Simulation summary

With SCAN, we obtain for Ag2 Au1 Sn1 (space group P4/mmm) (lattice fixed to that of Cu₂AuSn) a near-Fermi-level density of states (DOS, window half-width ≈ 0.2 eV) of 0.250 states/eV per atom and an average Fermi velocity of 12.28 10⁵ m/s.

Calculations on In1 Ir7 (space group Fm3̄m) (lattice fixed to that of Pt₇In) with DFT (r2SCAN) (remark: doubtful) yield a near-Fermi-level density of states (DOS, window half-width ≈ 0.2 eV) of 0.788 states/eV per atom.

With r2SCAN+rVV10, we obtain for Ir1 Se2 Zr6 (space group P6̄2m) (remark: doubtful: the k-mesh, or the interpolation on it, may be too coarse) a near-Fermi-level density of states (DOS, window half-width ≈ 0.2 eV) of 0.502 states/eV per atom.

Calculations on L21 FeCo₂In with vdW-DF2 yield a near-Fermi-level density of states (DOS, window half-width ≈ 0.2 eV) of 0.361 states/eV per atom, an average Fermi velocity of 5.413 10⁵ m/s, a spin polarisation in the vicinity of the Fermi level of 12.56 % and a maximum spin magnetic moment on a single atom of 2.837 μB.

With DFT (r2SCAN), we obtain for Al1 Cr6 P1 (space group Pm3̄) a near-Fermi-level density of states (DOS, window half-width ≈ 0.2 eV) of 0.625 states/eV per atom, a G_VRH of 156.2 GPa, an isotropic Young's modulus in the Voigt–Reuss–Hill (VRH) scheme of 388.1 GPa, a stiffness matrix element C11 of 491.1 GPa, a stiffness matrix element C12 of 130.7 GPa and a stiffness matrix element C44 of 142.0 GPa.

Calculations on B1 In2 La1 Os2 (space group P4/mmm) with BEEF-vdW yield a near-Fermi-level density of states (DOS, window half-width ≈ 0.2 eV) of 0.382 states/eV per atom.

Calculations on Co1 O4 V1 (space group Cmmm) (+1% isotropic strain within the (100) plane) with DFT (PBEsol) yield a near-Fermi-level density of states (DOS, window half-width ≈ 0.2 eV) of 0.527 states/eV per atom, an E_strain of 3.325 meV atom⁻¹ and a half-trace of the in-plane stress tensor (compression negative) of 6.038 GPa.

Calculations on Bi2 Ru1 (space group Fm3̄m) with DFT (r2SCAN) yield a near-Fermi-level density of states (DOS, window half-width ≈ 0.2 eV) of 0.655 states/eV per atom, an average Fermi velocity of 5.824 10⁵ m/s and a total energy with respect to the C2/m structure of 111.4 meV atom⁻¹.

With AM05, we obtain for Al3AsSb2 (space group Cm) a near-Fermi-level density of states (DOS, window half-width ≈ 0.2 eV) of 0.476 states/eV per atom.

Calculations on K1 Te2 Ti1 (space group R3m) with DFT-LDA yield a near-Fermi-level density of states (DOS, window half-width ≈ 0.2 eV) of 0.748 states/eV per atom, an average Fermi velocity of 2.665 10⁵ m/s and a maximum spin magnetic moment on a single atom of 0.000 μB.

With rev-vdW-DF2, we obtain for Au1 S1 Te1 Y1 (space group R3̄m) (lattice fixed to that of LaAuSTe) a near-Fermi-level density of states (DOS, window half-width ≈ 0.2 eV) of 0.025 states/eV per atom.

With r2SCAN+D3(BJ), we obtain for Hf2TaS5Te (space group P3m1) (+0.8% biaxial strain in the (0001) plane) a near-Fermi-level density of states (DOS, window half-width ≈ 0.2 eV) of 0.357 states/eV per atom, an E_strain of 1.518 meV atom⁻¹ and a half-trace of the in-plane stress tensor (compression negative) of 1.193 GPa.

Calculations on Se1 Sn1 (space group P6₃/mmc) with hybrid DFT (HSE06) yield a near-Fermi-level density of states (DOS, window half-width ≈ 0.2 eV) of 0.151 states/eV per atom and an average Fermi velocity of 7.069 10⁵ m/s.

With WC, we obtain for NiAgPd2Au2 (space group P3m1) a near-Fermi-level density of states (DOS, window half-width ≈ 0.2 eV) of 1.001 states/eV per atom and a maximum spin magnetic moment on a single atom of 0.358 μB.

With DFT (r2SCAN), we obtain for Mn2 V2 W1 (space group R3̄m) (lattice fixed to that of V₂WMo₂) (remark: doubtful) a near-Fermi-level density of states (DOS, window half-width ≈ 0.2 eV) of 0.767 states/eV per atom, a spin polarisation in the vicinity of the Fermi level of -16.56 % and a maximum spin magnetic moment on a single atom of 3.526 μB.

With vdW-DF2, we obtain for Ir1 Pt1 (space group I4₁/amd) a near-Fermi-level density of states (DOS, window half-width ≈ 0.2 eV) of 1.511 states/eV per atom, an average Fermi velocity of 3.604 10⁵ m/s, a G_VRH of 87.34 GPa, an isotropic Young's modulus in the Voigt–Reuss–Hill (VRH) scheme of 230.5 GPa, a stiffness matrix element C11 of 300.3 GPa and a stiffness matrix element C12 of 172.3 GPa.

With r2SCAN+SOC, we obtain for As4 Li1 Pt3 Sr2 (space group P4̄m2) (lattice fixed to that of Sr₂Pt₃LiSb₄) (remark: doubtful) a near-Fermi-level density of states (DOS, window half-width ≈ 0.2 eV) of 0.399 states/eV per atom.

Calculations on Mo1 Nb5 Ru4 (space group P4/mmm) with hybrid DFT (HSE06) yield a near-Fermi-level density of states (DOS, window half-width ≈ 0.2 eV) of 0.591 states/eV per atom.

Calculations on Ni4Cu3Zn (space group I4/mmm) (-1.6% biaxial strain in the (100) plane) with WC (remark: doubtful: the average over energy may be far from the value at the Fermi level itself, and can even change the other way) yield a near-Fermi-level density of states (DOS, window half-width ≈ 0.2 eV) of 1.203 states/eV per atom.

With DFT (PBEsol), we obtain for Sc1 Se1 Y1 (space group P4/nmm) (lattice fixed to that of YScTe) a near-Fermi-level density of states (DOS, window half-width ≈ 0.2 eV) of 1.029 states/eV per atom, a G_VRH of 27.52 GPa, an isotropic Young's modulus in the Voigt–Reuss–Hill (VRH) scheme of 66.89 GPa, a stiffness matrix element C11 of 64.58 GPa, a stiffness matrix element C12 of 35.58 GPa and a stiffness matrix element C13 of 19.03 GPa.

Calculations on K3 O4 Rh1 (space group I4/mmm) with vdW-DF2 yield a near-Fermi-level density of states (DOS, window half-width ≈ 0.2 eV) of 0.507 states/eV per atom, a spin polarisation in the vicinity of the Fermi level of 98.40 % and a maximum spin magnetic moment on a single atom of 0.920 μB.

With WC, we obtain for D0a NbPt₃ (+0.5% isotropic strain within the (100) plane) a near-Fermi-level density of states (DOS, window half-width ≈ 0.2 eV) of 0.602 states/eV per atom.

Calculations on ordered LaPd₂Ga₀.₅Al₁.₅ (space group P4̄m2) with AM05 (remark: doubtful) yield a near-Fermi-level density of states (DOS, window half-width ≈ 0.2 eV) of 0.751 states/eV per atom.

Calculations on Cu1 Mo3 (space group Pm3̄n) (lattice fixed to that of Mo₃Pt) with DFT (PBEsol) yield a near-Fermi-level density of states (DOS, window half-width ≈ 0.2 eV) of 0.843 states/eV per atom.